| formula | space group | system | functional | result | observed |
|---|---|---|---|---|---|
| α-B₂O₃ | - | starting from the P31 structure | DFT (PBEsol) | calculated density 2.537 g/cm³; average nearest-neighbor distance 1.372 Å; lattice parameter along the a axis 4.351 Å; c lattice constant 8.339 Å; smallest separation between any boron atom and another atom 1.369 Å | density = 2.56 g/cm³ (B2O3-I (hexagonal)), a = 4.336, c = 8.34 Å |
| Pb2VO4 | I4/mmm | - | DFT (r2SCAN) | calculated density 9.263 g/cm³; average nearest-neighbor distance 2.123 Å; lattice parameter along the a axis 3.806 Å; c lattice constant 13.10 Å; average distance from the Pb site to its 9 nearest neighbors 2.700 Å | - |
| Cs₄Cu₄Tl₄BiSb₃ | R3m | - | DFT (PBEsol) | calculated density 6.972 g/cm³; average nearest-neighbor distance 2.988 Å; lattice parameter along the a axis 8.964 Å; c lattice constant 22.36 Å; mean first-shell distance at the Cu site 2.779 Å | - |
| NaTbO₂ | C2/m | P2/m configuration, 50% heteroatomic pairs | DFT (PBEsol) | calculated density 6.401 g/cm³; average nearest-neighbor distance 2.351 Å | - |
| TaIr₃Al₂ | P4/mmm | - | DFT (r2SCAN) | calculated density 15.79 g/cm³; average nearest-neighbor distance 2.616 Å; lattice parameter along the a axis 2.919 Å; c lattice constant 10.02 Å; average distance from the Ta site to its 12 nearest neighbors 2.849 Å | - |
| Mg3SSe2 | P3m1 | - | DFT (r2SCAN) | calculated density 2.918 g/cm³; average nearest-neighbor distance 2.510 Å; lattice parameter along the a axis 4.150 Å; c lattice constant 20.06 Å; average distance from the Mg site to its 4 nearest neighbors 2.531 Å | - |
| RhSn₂ | Fm3̄m | - | DFT (r2SCAN) | calculated density 8.817 g/cm³; average nearest-neighbor distance 2.751 Å; lattice parameter along the a axis 6.353 Å; smallest separation between any rhodium atom and another atom 2.751 Å | RhSn2 (CoGe2 type): density = 9.39 g/cm³ (low-temperature form) |
| In₄CdS₃ | P2/c | - | DFT (r2SCAN) | calculated density 5.777 g/cm³; average nearest-neighbor distance 2.767 Å; lattice parameter along the a axis 7.014 Å; c lattice constant 6.807 Å; lattice angle β of the conventional cell 110.4 degrees; average distance from the Cd site to its 6 nearest neighbors 2.975 Å | - |
| Pd₄Cu₃Pb | I4/mmm | - | DFT (r2SCAN) | calculated density 11.62 g/cm³; average nearest-neighbor distance 2.644 Å; lattice parameter along the a axis 4.105 Å; c lattice constant 13.96 Å; average distance from the Pb site to its 14 nearest neighbors 2.922 Å | - |
| Al₃B₄N₅As₂ | Imm2 | - | DFT (r2SCAN) | calculated density 4.134 g/cm³; average nearest-neighbor distance 1.796 Å; lattice parameter along the a axis 2.914 Å; cell parameter along the b axis 3.047 Å; c lattice constant 31.13 Å; mean first-shell distance at the N site 1.772 Å | - |
| NaMg₂Zn₂Bi₃ | R3̄m | - | DFT (r2SCAN) | calculated density 6.141 g/cm³; average nearest-neighbor distance 2.869 Å; lattice parameter along the a axis 4.595 Å; c lattice constant 36.79 Å; average distance from the Na site to its 6 nearest neighbors 3.345 Å | - |
| KBaP | F-43m | +1.2% biaxial strain in the (110) plane | hybrid DFT (HSE06) | calculated density 3.059 g/cm³; average nearest-neighbor distance 3.301 Å; minimum first-shell coordination distance d_min of Ba 3.298 Å; d_max from Ba to its first coordination shell 3.341 Å; strain perpendicular to the (110) plane -0.999 % | - |